Computed values

HSEsol run on ZrNbMo4 (space group P-3m1) finished: elastic stiffness coefficient c33 = 251.5 GPa, elastic stiffness coefficient c44 = 99.51 GPa, Hill-averaged Poisson ratio = 0.346, longitudinal wave velocity of the polycrystalline aggregate = 5.884 km s⁻¹, transverse sound velocity v_t of the polycrystalline aggregate = 2.855 km s⁻¹, Θ_D (elastic) = 377.1 K
GGA-PBEsol run on Ta2NbW5 (space group P-4m2, tetragonal) finished: elastic stiffness coefficient c33 = 451.8 GPa, elastic stiffness coefficient c44 = 104.5 GPa, Hill-averaged Poisson ratio = 0.319, longitudinal wave velocity of the polycrystalline aggregate = 4.941 km s⁻¹, transverse sound velocity v_t of the polycrystalline aggregate = 2.547 km s⁻¹, Θ_D (elastic) = 335.2 K
rVV10 run on Nb3Se2 (space group I4/mmm, tetragonal) finished: elastic stiffness coefficient c33 = 63.14 GPa, elastic stiffness coefficient c44 = 11.52 GPa, Hill-averaged Poisson ratio = 0.272
GGA-PBEsol run on Ta2NbSiC4 (space group P3m1, trigonal) finished: elastic stiffness coefficient c33 = 377.5 GPa, elastic stiffness coefficient c44 = 53.61 GPa, Hill-averaged Poisson ratio = 0.340, longitudinal wave velocity of the polycrystalline aggregate = 6.097 km s⁻¹, transverse sound velocity v_t of the polycrystalline aggregate = 3.002 km s⁻¹, Θ_D (elastic) = 426.9 K